Computed values

| formula | symmetry | system | theory | remark | result |
|---|---|---|---|---|---|
| strontium calcium titanium oxide Sr2CaTi3O9 | P4/mmm, No. 123 | at 6 GPa | DFT (PBEsol) | - | lattice parameter a 3.840 angstrom; lattice parameter c 11.52 angstrom; crystallographic density Dx 4.916 g/cm^3; average nearest-neighbor distance 2.073 angstrom; shortest center-to-vertex distance in the Sr coordination polyhedron 2.716 angstrom; maximum first-shell Sr–neighbour separation r_max 2.738 angstrom |
| ordered GaP0.5Sb0.5 | P3m1, No. 156 | +1% biaxial strain in the (0001) plane | SevenNet-0 (machine-learned potential) | - | volume per atom 25.2 Å^3/atom |
| Hg2PBr | R3m | -1.5% biaxial strain in the (0001) plane | PBE+D3(BJ) | - | volume per atom 29.1 Å^3/atom |
| ordered KTa0.5Nb0.5O3 | P4/mmm, No. 123 | - | AM05 | doubtful | electron band mass 0.40 m0 |
| ordered In0.75Ga0.25Se | P3m1, No. 156 | -2% biaxial strain in the (0001) plane | PET-OMAD-S+D3(BJ) (machine-learned potential) | - | E(ε) − E(0) 6.127 meV/atom; mean biaxial stress (tension positive) -1.926 GPa |
| C2Ge2Si3Ta | P3m1, No. 156 | - | rev-vdW-DF2 | - | DOS near EF (about ±0.2 eV) 0.220 states/eV per atom |
| PtMnO2 | P4/mmm | - | CHGNet 0.3.0 (machine-learned potential) | doubtful: it relaxed to a cell whose proportions differ from the given one's by over 8% | volume per atom 12.1 Å^3/atom |
| intermetallic IrPt3 | P4/mmm, No. 123 | +2.4% shear strain between [100] and [001] | r2SCAN meta-GGA | - | DOS near EF (about ±0.2 eV) 1.585 states/eV per atom |